Calculated properties

IrTi<sub>5</sub> [No. 12]; r2SCAN+D3(BJ)-ATM; electronic DOS in a window of about ±0.2 eV centered on the Fermi energy 1.330 states/eV per atom
C<sub>4</sub>N<sub>5</sub>Se<sub>3</sub> [No. 2], +2% biaxial strain parallel to (001), zero out-of-plane strain; DFT (LDA) (remark: doubtful: the average over energy may be far from the value at the Fermi level itself, and can even change the other way); electronic DOS in a window of about ±0.4 eV centered on the Fermi energy 0.199 states/eV per atom
Al<sub>2</sub>NiCe [No. 63]; DFT-PBEsol; net spin moment 0.12 μ_B/atom
ZrTiCN [No. 123]; PET-OMAD-S (machine-learned potential); E<sub>form</sub> -1.44 eV atom⁻¹
VFeCoGa [F-43m], +1.6% uniaxial strain along [001]; DFT-PBEsol; electronic DOS in a window of about ±0.2 eV centered on the Fermi energy 0.816 states/eV per atom; mean Fermi velocity ⟨v<sub>F</sub>⟩ 1.460 10⁵ m/s; spin polarisation near the Fermi level 78.18 %; highest spin moment of any atom 0.539 μB; MCA energy (positive for easy-axis anisotropy) 0.006 meV atom⁻¹; magnetocrystalline anisotropy constant K (K > 0 for an easy axis) 0.084 MJ/m³
NbMn<sub>2</sub>CaO<sub>6</sub> [No. 1]; r2SCAN+rVV10; calculated band gap 1.15 eV
SnPtRhSc [No. 119], ε<sub>biax</sub> = +3% in the (110) plane; DFT-PBEsol; electronic DOS in a window of about ±0.2 eV centered on the Fermi energy 0.455 states/eV per atom; mean Fermi velocity ⟨v<sub>F</sub>⟩ 2.694 10⁵ m/s; ΔE vs. the undeformed cell 30.62 meV atom⁻¹; mean in-plane stress (negative in compression) 9.535 GPa
GaHg<sub>2</sub>NaS<sub>4</sub> [No. 1]; optB88-vdW; electron band mass 0.11 m₀
Pd<sub>5</sub>Ru<sub>4</sub> [No. 139]; r2SCAN+rVV10; average volume per atom 14.1 Å³/atom
InGaCdO4 [R3m]; r2SCANh; calculated band gap 2.00 eV
GaB<sub>3</sub>N<sub>3</sub>P [No. 44]; rev-vdW-DF2; E<sub>form</sub> -0.33 eV atom⁻¹
Ag2CdMg3Ga2S8 [P1], at 8 GPa; DFT-HSE06; calculated direct gap E<sub>g</sub>,dir 3.473 eV